Simulation summary

At the r2SCAN meta-GGA level, Y6MgIn3 (P21/m) shows a formation energy of -0.40 eV/atom.

According to r2SCAN meta-GGA, Sc₄Pt₅ (P6₃/mcm, #193) has an interband ε2 (0.5 eV) of 64, an interband ε2 (0.75 eV) of 52, an interband ε2 (1 eV) of 40, an interband ε2 (1.25 eV) of 37, an interband ε2 (1.5 eV) of 31 and an interband ε2 (2 eV) of 20.

According to r2SCAN+rVV10, C₆H₅ClN₆ (Pc, #7) has a computed least direct gap of 3.56 eV.

According to r2SCAN meta-GGA, KGdTa₂O₇ (P4/mmm, #123) has an electron density of states mass of 1.3 m_e, an effective density of conduction states at 300 K of 3.6e+19 per cm³, a distance to the next conduction band of its spin of 0.08 eV, a hole mass of 2.8 m_e, a hole density of states mass of 5.8 m_e and an effective density of valence states at 300 K of 3.5e+20 per cm³.

According to r2SCAN+rVV10 shifted to the HSE06 gap, Li2CuPuCl8 (P-1) has a computed onset above band gap of 0.09 eV, an onset of direct absorption at 10 per μm of 2.65 eV, a direct absorption at 589 nm of 0.00 per μm and an efficiency of an ideal solar cell 0.5 μm thick by direct absorption of 13.2 %.

According to r2SCAN+rVV10, C₃₀H₃₆B₂O₄ (P1̄, #2) has a volume of 8.4 Å³/atom.

At the r2SCAN meta-GGA level, Sr₂Rh₂Si (C2/c, #15) shows a permittivity at 633 nm (ε1) of 0.17 and a permittivity at 633 nm (ε2) of 17.

At the r2SCAN meta-GGA level, Eu2W3O12 (C2/c) shows a bulk modulus of 71 GPa.

According to r2SCAN meta-GGA, MnPd₅Zn₂ (I4/mmm, #139) has a nearest neighbours (Pd–Zn) of 2.59 Å, a nearest neighbours (Mn–Pd) of 2.77 Å and a nearest neighbours (Pd–Pd) of 2.77 Å.

According to r2SCAN meta-GGA, YMg₂Au₄Sn (R3̄m, #166) has a mean interband ε2 from 800 to 2500 nm of 41.

According to r2SCAN meta-GGA, Sc₂ZrRh₄Zn (R3̄m, #166) has a colour CIELAB (L*) of 70, a colour CIELAB (a*) of 7, a colour CIELAB (b*) of 2 and a colour CIELAB (C*) of 7.

At the r2SCAN meta-GGA level, BaCuGaGe2 (I-4m2) shows a mean Bader basin volume (Ba) of 25.0 Å³, a mean Bader basin volume (Cu) of 16.6 Å³, a mean Bader basin volume (Ga) of 18.1 Å³ and a mean Bader basin volume (Ge) of 23.0 Å³.

At the r2SCAN+U level, ZnTiSn(PO₄)₃ (R3c, #161) shows an effective density of valence states at 300 K of 9e+20 per cm³, a distance to the next valence band of its spin of 0.00 eV and a distance to the valence top of the other spin of 2.73 eV.

At the r2SCAN meta-GGA level, Sr₂NiGa₇ (P4̄m2, #115) shows a mean Bader charge (Sr) of 1.36 e, a mean Bader charge (Ni) of -0.45 e and a mean Bader charge (Ga) of -0.32 e.

At the r2SCAN meta-GGA level, Zr2ON2 (P1) shows an electron mass (at 10° from [110]) of 0.62 m_e, an electron mass (at 13° from [1−1−1]) of 0.70 m_e and an electron mass (at 22° from the normal to the ab plane) of 0.80 m_e.

At the r2SCAN meta-GGA level, Zr5GaSn3 (P63/mcm) shows a states at Fermi level with spin-orbit coupling of 0.62 per eV per atom.